Within r2SCAN+U+rVV10, MgNi2Cl6 (space group C2/m) is found to have an electron mass within layers of 4.8 m_e, an electron density of states mass of 16 m_e, an effective density of conduction states at 300 K of 1.7e+21 per cm³, a distance to the next conduction band of its spin of 0.00 eV, a hole mass of 1.9 m_e and a hole mass within layers of 1.2 m_e. NiTaO4 (space group I41md) was studied in r2SCAN+U, where its electron density of states mass equals 9.3 m_e, its effective density of conduction states at 300 K equals 7.1e+20 per cm³, its distance to the next conduction band of its spin equals 0.00 eV, its distance to the conduction bottom of the other spin equals 1.89 eV, its hole mass equals 2.1 m_e and its hole density of states mass equals 1.5 m_e. Within r2SCAN+rVV10 shifted to the HSE06 gap, CaInPuCl6 (space group P-31c) is found to have a refractive index at 589 nm (across c) of 1.77 and a refractive index at 589 nm (along c) of 1.74. Within r2SCAN, YMnCo3B (space group P6/mmm) is found to have a shear modulus of 44.7 GPa, a Young's modulus of 121 GPa, a Poisson ratio of 0.35, a density of 7.09 g/cm³, a hydrostatic bulk modulus of 133 GPa and a universal anisotropy index of 3.8. Within r2SCAN, La2Ag4Zn3In (space group P-4m2) is found to have a resistivity times mean free path along worst axis of 17.8 ×10⁻¹⁶ Ω m². Ag4Au3In (space group Immm) was studied in r2SCAN, where its states at the Fermi level per eV per atom of its element (Ag 4d) equals 0.041, its states at the Fermi level per eV per atom of its element (Au 5d) equals 0.063, its states at the Fermi level per eV per atom of its element (In 5s) equals 0.12 and its states at the Fermi level per eV per atom of its element (In 5p) equals 0.41. Mn5(TeO3)4Cl2 (space group P21/c) was studied in r2SCAN+U+rVV10, where its mean Bader basin volume (Mn) equals 10.4 Å³, its mean Bader basin volume (Te) equals 20.0 Å³, its mean Bader basin volume (Cl) equals 29.4 Å³ and its mean Bader basin volume (O) equals 13.8 Å³. Co3O2F4 (space group P21/c) was studied in r2SCAN+U, where its volume equals 10.8 Å³/atom.